InGa5Al2N8 (P3m1), point defect V(N) (q = 0) (site 3 of 8), 48-atom supercell / DFT-r2SCAN / mean outward displacement of first-shell atoms from the defect site: -0.055 Å / largest displacement magnitude among host-lattice atoms: 0.092 Å
BaPd2Al (100) (Pmmn), thickness t = 8.6 Å / MS-PBEl / density of states N(E) averaged over approximately EF ± 0.2 eV: 0.443 states/eV per atom
Au3Al2 (0001) (R-3m), thickness t = 10.3 Å / r2SCAN+D4 / work function Φ: 4.4 eV
P2S3 (P2_1/c) / rev-vdW-DF2 / E_form: -0.2 eV/atom; vs lab value: P2S3 (phase not stated): formation enthalpy -19.2 kcal/mol (298 K)
Heusler TiCo2Al (Fm-3m), point defect Fe(Co), 1 in every 16 substituted / DFT-r2SCAN (remark: doubtful) / density of states N(E) averaged over approximately EF ± 0.4 eV: 0.334 states/eV per atom / spin polarization around the Fermi energy: 76.19 % / net μ_spin per cell: 6.999 μ_B / maximum local spin moment: 0.918 μ_B
Mo4AlGeC2 (P-6m2), point defect Ga(Ge), 1 in every 4 substituted / DFT-r2SCAN / lattice constant a: 3.069 Å / unit-cell edge length c: 13.04 Å / doped-site bond distance d_avg, averaged over the 6 nearest neighbours: 2.723 Å / volume change per atom: -0.109 %
ScZrInGa (110) (P4mm), thickness t = 8.7 Å / DFT-r2SCAN / work function Φ: 3.8 eV
YAu8Al2 (110) (C2/m), thickness t = 12.1 Å / DFT-PBEsol / surface energy per unit area: 1.3 J/m²